LAK ΔSCF on r2SCAN geometries run on amorphous InGaZnO4, Ga atom (neighbours O at 1.82, 1.85, 1.85 and 1.88 Å; nearest metal Zn at 2.82 Å), defect-free, quenched sample 6 (remark: not checked against measurements; a learned potential made the glass) finished: EB(Ga 2p) − ⟨EB(Ga 2p, defect-free film)⟩ = 0.17 eV
HSE06 ΔSCF on r2SCAN geometries run on a-InGaZnO (In:Ga:Zn = 2:1:2), Ga atom (with a share of the trapped electrons; neighbours O at 1.88, 1.90 and 1.92 Å; nearest metal In at 2.59 Å; 2.57 Å from the defect) at an O vacancy holding one H (charge -1; as H on metal; the missing O was bonded to 2 Ga and 1 Zn; nearest metals Zn at 1.7 Å, Ga at 1.8 Å, Ga at 2.6 Å, Zn at 2.9 Å and In at 3.2 Å) (remark: not checked against measurements; a learned potential made the glass; it may ionize in a larger cell; metals trap two of the electrons, and in HSE06 such forms are almost never as stable as charge +1; includes a lasting rearrangement of the glass; without the cell's charged background, about 0.2 eV higher per unit of positive charge) finished: EB(Ga 2p) − ⟨EB(Ga 2p, defect-free film)⟩ = -0.44 eV
HSE06 ΔSCF on r2SCAN geometries run on amorphous gallium zinc oxide with an atomic Ga:Zn ratio of 5:1, Ga atom (with a share of the trapped electrons; neighbours O at 1.85, 1.97 and 2.01 Å; nearest metal Ga at 2.58 Å; 1.45 Å from the defect) at an O vacancy (charge 0; the missing O was bonded to 3 Ga; nearest metals Ga at 1.4 Å, Ga at 1.5 Å, Ga at 2.1 Å, Ga at 3.2 Å and Ga at 3.3 Å) (remark: not checked against measurements; a learned potential made the glass) finished: EB(Ga 2p) − ⟨EB(Ga 2p, defect-free film)⟩ = -0.23 eV
HSE06 ΔSCF on r2SCAN geometries run on β-Ga2O3 [C2/m], Se on O's site, charge 0, on the O site with 3 Ga at 1.84 to 1.94 Å, atom: Ga with 3 O at 1.82 to 1.85 Å and 1 Se at 2.27 Å, 2.3 Å from the defect (remark: such values missed their lab check, which had only other elements) finished: Ga 2p XPS chemical shift vs. the equivalent site in the defect-free crystal = 0.06 eV, Ga 2p binding energy minus its site-averaged value in the defect-free lattice = 0.11 eV
r2SCAN ΔSCF run on gallium(III) nitride, Sn at the Ga position paired with a missing N atom, charge +2, atom: Ga with 3 N at 1.89 to 1.90 Å, 2.1 Å from the defect (remark: such values missed their lab check, which had only other elements) finished: Ga 2p BE shift vs. pristine crystal = 1.26 eV, Ga 2p initial-state CLS vs. defect-free bulk = 1.55 eV, final-state relaxation contribution to the Ga 2p BE shift from the perfect-lattice value = -0.29 eV
HSE06 ΔSCF on r2SCAN geometries run on a-InGaZnO (In:Ga:Zn = 2:3:1), Ga atom (with a share of the trapped electrons; neighbours O at 1.92, 1.92, 1.96 and 2.02 Å; nearest metal Ga at 2.65 Å; 2.22 Å from the defect) at an O vacancy holding one H (charge -1; as H on metal; the missing O was bonded to 1 In and 2 Ga; nearest metals Ga at 2.0 Å, In at 2.1 Å, Ga at 2.2 Å, Ga at 2.6 Å and Ga at 3.4 Å) (remark: not checked against measurements; a learned potential made the glass; it may ionize in a larger cell; metals trap two of the electrons, and in HSE06 such forms are almost never as stable as charge +1; without the cell's charged background, about 0.2 eV higher per unit of positive charge) finished: EB(Ga 2p) − ⟨EB(Ga 2p, defect-free film)⟩ = -1.06 eV
PBEsol ΔSCF on HSE06 geometries run on Al2O3-on-GaN heterostructure with (0001) substrate orientation, Ga atom (bonded to 4 N at 1.95 to 1.97 Å; 3.7 Å from the defect's centre; 1.6 Å into the GaN from the interface at the N face (000-1) of GaN) at interstitial H (charge +1; 2.3 Å into the GaN from the interface at the N face (000-1) of GaN) in a stack (remark: atoms' shifts narrowly missed their lab check; one small model of the interface; the glass has partly ordered) finished: Ga 2p BE shift vs. the same atom without the defect = 0.28 eV, Ga 2p chemical shift due to initial-state effects, relative to the same atom in the defect-free system = 0.28 eV, final-state term of ΔEB(Ga 2p) relative to the same atom in the defect-free model = 0.00 eV
r2SCAN ΔSCF run on a-InGaZnO (In:Ga:Zn = 1:4:1), nearest metal to an H on metal at an O vacancy holding one H (charge -1; with two electrons trapped on metals) (remark: not checked against measurements; a learned potential made the glass; without the cell's charged background, about 0.2 eV higher per unit of positive charge; some sites may ionize in a larger cell; some sites include a lasting rearrangement of the glass; most sites are probably less stable than at charge +1) finished: average Ga 2p chemical shift at 6 gallium sites from the mean gallium binding energy in the defect-free film = -0.21 eV, minimum Ga 2p core-level shift (CLS) across 6 Ga sites, referenced to the mean Ga binding energy in the defect-free film = -0.49 eV, maximum ΔEB(Ga 2p) over 6 Ga-occupied sites, referenced to the mean for Ga in the defect-free film = 0.34 eV, ΔBE(Ga 2p) vs. the defect-free film's Ga mean, avg. of the 3 sites bonded to 3 O + 1 H = -0.21 eV, ΔBE(Ga 2p) vs. the defect-free film's Ga mean, avg. of the 3 sites bonded to 4 O + 1 H = -0.21 eV
r2SCAN ΔSCF run on a-InGaZnO (In:Ga:Zn = 1:2:1), Ga atom (neighbours O at 1.81, 1.82 and 1.90 Å; H at 1.61 Å; nearest metal Zn at 2.77 Å; 1.61 Å from the defect) at an O vacancy holding one H (charge +1; as H on metal; the missing O was bonded to 1 In, 2 Ga and 1 Zn; nearest metals Ga at 1.8 Å, Ga at 2.1 Å, In at 2.2 Å, Zn at 2.4 Å and Zn at 3.6 Å) (remark: not checked against measurements; a learned potential made the glass; without the cell's charged background, about 0.2 eV higher per unit of positive charge) finished: EB(Ga 2p) − ⟨EB(Ga 2p, defect-free film)⟩ = 0.04 eV
HSE06 ΔSCF on r2SCAN geometries run on amorphous In-Ga oxide (In:Ga = 2:1), Ga atom (with a share of the trapped electrons; neighbours O at 1.84, 1.90 and 1.96 Å; nearest metal In at 2.68 Å; 4.01 Å from the defect) at interstitial H (charge -1; as a hydroxyl; nearest metals In at 2.5 Å, Ga at 2.5 Å, In at 2.6 Å, In at 2.6 Å and In at 2.9 Å) (remark: not checked against measurements; a learned potential made the glass; it may ionize in a larger cell; metals trap two of the electrons, and in HSE06 such forms are almost never as stable as charge +1; includes a lasting rearrangement of the glass; without the cell's charged background, about 0.2 eV higher per unit of positive charge) finished: EB(Ga 2p) − ⟨EB(Ga 2p, defect-free film)⟩ = -0.59 eV
r2SCAN ΔSCF run on amorphous In-Ga-Zn oxide (In:Ga:Zn = 10:1:1), Ga atom (neighbours O at 1.89, 1.90, 1.95, 1.95 and 2.04 Å; nearest metal In at 3.26 Å), defect-free, quenched sample 3 (remark: not checked against measurements; a learned potential made the glass) finished: EB(Ga 2p) − ⟨EB(Ga 2p, defect-free film)⟩ = 0.02 eV
r2SCAN ΔSCF run on amorphous In-Ga-Zn oxide (In:Ga:Zn = 1:1:2), Ga atom (neighbours O at 1.81, 1.84 and 1.85 Å; H at 1.66 Å; nearest metal Zn at 2.98 Å; 1.66 Å from the defect) at an O vacancy holding one H (charge +1; as H on metal; the missing O was bonded to 1 Ga and 2 Zn; nearest metals Ga at 1.8 Å, Zn at 2.0 Å, Zn at 2.5 Å, Zn at 3.5 Å and Zn at 3.7 Å) (remark: not checked against measurements; a learned potential made the glass; without the cell's charged background, about 0.2 eV higher per unit of positive charge) finished: EB(Ga 2p) − ⟨EB(Ga 2p, defect-free film)⟩ = 0.43 eV
LAK ΔSCF on r2SCAN geometries run on amorphous In-Ga oxide (In:Ga = 3:1), Ga atom (neighbours O at 1.91, 1.91, 1.92 and 1.93 Å; H at 1.68 Å; nearest metal Ga at 3.21 Å; 1.68 Å from the defect) at interstitial H (charge -1; as H on metal; nearest metals Ga at 1.7 Å, In at 1.7 Å, Ga at 2.6 Å, In at 2.9 Å and In at 3.4 Å) (remark: not checked against measurements; a learned potential made the glass; usually not the lowest form at this charge; includes a lasting rearrangement of the glass; without the cell's charged background, about 0.2 eV higher per unit of positive charge) finished: EB(Ga 2p) − ⟨EB(Ga 2p, defect-free film)⟩ = -0.28 eV
LAK ΔSCF on r2SCAN geometries run on amorphous indium gallium oxide with an atomic In:Ga ratio of 1:2, Ga atom (with a share of the trapped electrons; neighbours O at 1.88, 1.97, 1.98 and 1.99 Å; nearest metal Ga at 2.72 Å; 1.74 Å from the defect) at an O vacancy (charge 0; the missing O was bonded to 1 In and 2 Ga; nearest metals Ga at 1.6 Å, Ga at 1.7 Å, In at 2.2 Å, In at 3.3 Å and Ga at 3.5 Å) (remark: not checked against measurements; a learned potential made the glass) finished: EB(Ga 2p) − ⟨EB(Ga 2p, defect-free film)⟩ = -0.20 eV
r2SCAN ΔSCF run on a-InGaZnO (In:Ga:Zn = 2:1:3), Ga atom (neighbours O at 1.83, 1.88 and 1.88 Å; H at 1.58 Å; nearest metal Zn at 2.89 Å; 1.58 Å from the defect) at an O vacancy holding one H (charge +1; as H on metal; the missing O was bonded to 1 In, 2 Ga and 1 Zn; nearest metals Ga at 1.8 Å, Zn at 2.0 Å, Ga at 2.3 Å, In at 2.6 Å and In at 3.3 Å) (remark: not checked against measurements; a learned potential made the glass; without the cell's charged background, about 0.2 eV higher per unit of positive charge) finished: EB(Ga 2p) − ⟨EB(Ga 2p, defect-free film)⟩ = 0.08 eV
r2SCAN ΔSCF run on amorphous indium gallium oxide with an atomic In:Ga ratio of 1:1, Ga atom (with a share of the trapped electrons; neighbours O at 1.86, 1.88 and 2.01 Å; nearest metal In at 2.70 Å; 1.6 Å from the defect) at an O vacancy (charge 0; the missing O was bonded to 1 In and 2 Ga; nearest metals Ga at 1.6 Å, In at 1.6 Å, Ga at 2.7 Å, Ga at 3.0 Å and In at 3.2 Å) (remark: not checked against measurements; a learned potential made the glass) finished: EB(Ga 2p) − ⟨EB(Ga 2p, defect-free film)⟩ = -1.03 eV